{"compound": "tetragonal P42/nmc HfO2 with C occupying 1.56% of anion sites and compensating V_O on 1.56% of O sites", "system": "Hf32CO62 supercell, zero stress", "method": "r2SCAN+rVV10", "remark": "the tetragonal cell is distorted, and is tetragonal only on average; the atoms moved further after the cell was relaxed, which leaves some stress", "density [g/cm³]": 10.542}
{"compound": "solid Na(C10H20O5)(hfac) (C10H20O5 has SMILES C1COCCOCCOCCOCCO1)", "system": "molecular crystal, P-1, Z = 2 (primitive cell), ordered model of the disordered structure", "method": "rev-vdW-DF2", "density [g/cm³]": 1.586, "lowest optical phonon wavenumber at Γ [cm-1]": 27}
{"compound": "solid Cr(C11H10)(CO)3 (C11H10 has SMILES C1=CC2CC1c1ccccc12)", "system": "molecular crystal, P n a 2₁, 4 formula units in the unit cell", "method": "rev-vdW-DF2", "density [g/cm³]": 1.594, "shortest lattice constant [Å]": 8.599, "middle lattice constant [Å]": 9.010, "longest lattice constant [Å]": 14.964, "lowest optical phonon wavenumber at Γ [cm-1]": 22}
{"compound": "Mo", "space_group": "Im-3m", "system": "randomly placed Cr atoms on Mo sites, defect-to-lattice-site ratio 6.0:100, initial spin moments aligned parallel", "method": "GGA-PBEsol", "density [g/cm³]": 10.3, "volume change from the perfect crystal with as many sites (uncertain by 0.5 points or more) [%]": -1.4}
{"compound": "cation–anion codoped Pca2₁ HfO2 (Y on 6.25% of cation sites, H on 3.12% of anion sites)", "system": "zero stress, one Hf30Y2O62H2 special quasirandom structure (SQS)", "method": "r2SCAN+rVV10", "density [g/cm³]": 10.145, "effective polar phonon frequency [cm-1]": 316}
{"compound": "Cr3Si", "space_group": "Pm-3n", "system": "antisite disorder, long-range order parameter 0.75, where 1 is ordered and 0 random, begun with parallel moments", "method": "GGA-PBEsol", "density [g/cm³]": 6.82, "volume change from the perfect crystal with as many sites (uncertain by 0.5 points or more) [%]": 1.1}
{"compound": "solid C4HF10Sb (SMILES FC(F)(F)[C](F)(F)[SbH][C](F)(F)C(F)(F)F)", "system": "molecular crystal, space group P21/c, 4 formula units per primitive cell, an ordered model of a disordered crystal", "method": "rev-vdW-DF2", "density [g/cm³]": 2.673, "lattice constant along the unique axis [Å]": 14.637}
{"compound": "solid In2(hmds)4Cl2", "system": "molecular solid, space group: P-1, formula units per primitive cell: 2", "method": "rev-vdW-DF2", "density [g/cm³]": 1.385}
{"compound": "solid W(C5H8N2)(CO)5 (C5H8N2 has SMILES Cn1[c-][n+](C)cc1)", "system": "molecular crystal, space group Cc, 4 formula units per primitive cell, hypothetical packing copied from the Cr analogue", "method": "rev-vdW-DF2", "density [g/cm³]": 2.286, "lattice constant along the unique axis [Å]": 10.297, "lowest optical phonon wavenumber at Γ [cm-1]": 25}
{"compound": "Al", "space_group": "Fm-3m", "system": "randomly placed F atoms on Al sites, 12.0 defects per 100 lattice sites", "method": "GGA-PBEsol", "remark": "the lattice partly rebuilt itself on relaxing", "density [g/cm³]": 2.63, "volume change from the perfect crystal with as many sites (uncertain by 0.5 points or more) [%]": 1.5}
{"compound": "amorphous Ru65Ti35", "system": "melt-quenched", "method": "GGA-PBEsol", "remark": "one sample is partly crystalline; a learned potential made the glass", "density [g/cm³]": 9.54}
{"compound": "solid Au(C12H27P)(C6H9) (C12H27P has SMILES CC(C)(C)P(C(C)(C)C)C(C)(C)C, C6H9 has SMILES [C-]#CC(C)(C)C)", "system": "molecular crystal, P n a 2₁, 4 formula units in the unit cell", "method": "rev-vdW-DF2", "density [g/cm³]": 1.624, "shortest lattice constant [Å]": 11.130, "middle lattice constant [Å]": 12.892, "longest lattice constant [Å]": 13.694, "lowest optical phonon wavenumber at Γ [cm-1]": 23}
{"compound": "amorphous Ru65W35", "system": "melt-quenched", "method": "GGA-PBEsol", "remark": "a learned potential made the glass", "density [g/cm³]": 14.9}
{"compound": "polar orthorhombic (Pca21) ZrO2 with Mg on 3.12% of the cation sites, compensating vacancies on 1.56% of the O sites and uncompensated vacancies on 3.12% of the O sites", "system": "stress-free, one quasi-random Zr31MgO61 cell", "method": "r2SCAN+rVV10", "density [g/cm³]": 5.897, "effective polar phonon frequency [cm-1]": 295}
{"compound": "solid Fe2(C2H4OSe2)(CO)6 (C2H4OSe2 has SMILES [Se-]COC[Se-])", "system": "molecular crystal, space group P21, 2 formula units per primitive cell, an ordered model of a disordered crystal", "method": "rev-vdW-DF2", "density [g/cm³]": 2.409, "lattice constant along the unique axis [Å]": 13.265, "lowest optical phonon wavenumber at Γ [cm-1]": 22}
{"compound": "solid V(C12H18N)2 (C12H18N has SMILES c1c[cH-]c(CCN2CCCCC2)c1)", "system": "molecular solid, space group: P21/c, formula units per primitive cell: 2", "method": "rev-vdW-DF2", "density [g/cm³]": 1.285, "lattice constant along the unique axis [Å]": 11.498}
{"compound": "solid Hf(C15H28N3)(NMe2)3 (C15H28N3 has SMILES CN(C)C(=NC1CCCCC1)[N-]C1CCCCC1)", "system": "molecular crystal, P21/c symmetry, primitive-cell Z = 4, hypothetical structure with the Ti analogue as template", "method": "rev-vdW-DF2", "density [g/cm³]": 1.498, "lattice constant along the unique axis [Å]": 11.126}
{"compound": "La/V co-substituted Pca2₁ ZrO2 (La on 3.12% of cation sites, V on 3.12% of cation sites)", "system": "zero stress, one Zr30LaVO64 special quasirandom structure (SQS)", "method": "r2SCAN+rVV10", "density [g/cm³]": 5.970, "effective polar phonon frequency [cm-1]": 285}
{"compound": "solid Mg2(C9H21Si2)4 (C9H21Si2 has SMILES C[Si](C)(C)C=C[CH-][Si](C)(C)C)", "system": "crystallizing as discrete molecules in P21, with Z = 2 for the primitive cell", "method": "rev-vdW-DF2", "density [g/cm³]": 1.018, "lattice constant along the unique axis [Å]": 12.737}
{"compound": "a-Ru54Ta36C10", "system": "rapidly cooled from the liquid state", "method": "GGA-PBEsol", "remark": "a learned potential made the glass", "density [g/cm³]": 13.9}
{"compound": "Ir", "space_group": "Fm-3m", "system": "randomly placed Hf atoms on Ir sites, 2.9 defects per 100 lattice sites", "method": "GGA-PBEsol", "density [g/cm³]": 22.4, "volume change from the perfect crystal with as many sites (uncertain by 0.5 points or more) [%]": 0.9}
{"compound": "solid Mn(C7H11)(CO)3 (C7H11 has SMILES C=C(C)[CH-]C(=C)C)", "system": "molecular solid, space group: P21/m, formula units per primitive cell: 2", "method": "rev-vdW-DF2", "density [g/cm³]": 1.584, "lattice constant along the unique axis [Å]": 13.193, "lowest optical phonon wavenumber at Γ [cm-1]": 24}
{"compound": "wurtzite ZnO with Cd on 8.33% of the cation sites", "system": "(0001) film at 0% biaxial strain, one quasi-random Zn44Cd4O48 cell", "method": "r2SCAN+rVV10", "density [g/cm³]": 5.894, "effective polar phonon frequency (perpendicular to c) [cm-1]": 398, "effective polar phonon frequency (along c) [cm-1]": 375}
{"compound": "solid Ag3(C8H10F3N2)3 (C8H10F3N2 has SMILES CC(C)(C)c1cc(C(F)(F)F)[n-]n1)", "system": "molecular crystal, space group P21/c, 4 formula units per primitive cell, an ordered model of a disordered crystal", "method": "rev-vdW-DF2", "density [g/cm³]": 2.050, "lattice constant along the unique axis [Å]": 9.535}